{"compound": "Ta5W", "space_group": "Cmmm", "system": "(010) surface, 13.9 Å film", "method": "PET-OMAD-S (machine-learned potential)", "surface energy per unit area [J/m²]": 2.54}
{"compound": "Pr2O2Te (praseodymium oxytelluride)", "space_group": "I4/mmm, #139", "system": "(101)-oriented surface, 3.8 Å thick film", "method": "r2SCAN", "surface energy per unit area [J/m²]": 0.58}
{"compound": "Zr5S2(001)", "space_group": "C2/c, #15", "system": "6.4 Å thick film", "method": "r2SCAN", "surface energy per unit area [J/m²]": 1.62}
{"compound": "Ta3Mo(100)", "space_group": "Pmma, #51", "system": "4.6 Å thick film", "method": "PET-OMat-S (machine-learned potential)", "surface energy per unit area [J/m²]": 2.40}
{"compound": "BaMg2AgSi(100)", "space_group": "I4mm, #107", "system": "6.8 Å thick film", "method": "HSEsol", "remark": "doubtful: it includes the strain energy of another functional's geometry", "surface energy per unit area [J/m²]": 0.92}
{"compound": "Y2SnN(11-20)", "space_group": "R-3m, #166", "system": "7.0 Å thick film", "method": "MACE-MPA-0 (machine-learned potential)", "surface energy per unit area [J/m²]": 1.04}
{"compound": "Ti2TaW2Mo4(100)", "space_group": "C2/m, #12", "system": "6.4 Å thick film", "method": "HSE06", "remark": "doubtful: it includes the strain energy of another functional's geometry", "surface energy per unit area [J/m²]": 3.30}
{"compound": "La2Pd6In", "space_group": "P-3m1", "system": "(10-11) surface, 15.5 Å film", "method": "r2SCAN", "surface energy per unit area [J/m²]": 1.13}
{"compound": "SnS", "space_group": "I4/m", "system": "(100) surface, 16.6 Å film", "method": "PET-OMAD-S (machine-learned potential)", "surface energy per unit area [J/m²]": 0.11}
{"compound": "TaCo2B4", "space_group": "Immm", "system": "(001) surface, 12.4 Å film", "method": "r2SCAN", "surface energy per unit area [J/m²]": 2.79}
{"compound": "Al2Te3 (aluminum telluride)", "space_group": "Cc, #9", "system": "(010)-oriented surface, 6.3 Å thick film", "method": "SevenNet-l3i5 (machine-learned potential)", "surface energy per unit area [J/m²]": 0.21}
{"compound": "Pd5Ni(101)", "space_group": "P4/mmm, #123", "system": "7.9 Å thick film", "method": "MACE-MPA-0 (machine-learned potential)", "surface energy per unit area [J/m²]": 1.68}
{"compound": "SrV2O6 (strontium metavanadate)", "space_group": "C2/c, #15", "system": "(001)-oriented surface, 11.2 Å thick film", "method": "PBEsol", "surface energy per unit area [J/m²]": 0.41}
{"compound": "BeGeAs2(110)", "space_group": "I-42d, #122", "system": "11.4 Å thick film", "method": "r2SCAN", "surface energy per unit area [J/m²]": 0.94}
{"compound": "Pd8Cu2In(100)", "space_group": "C2/m, #12", "system": "19.8 Å thick film", "method": "PET-OMat-S (machine-learned potential)", "surface energy per unit area [J/m²]": 1.52}
{"compound": "TaReSi(10-10)", "space_group": "P-62m, #189", "system": "5.9 Å thick film", "method": "MS1", "remark": "doubtful: it includes the strain energy of another functional's geometry", "surface energy per unit area [J/m²]": 2.81}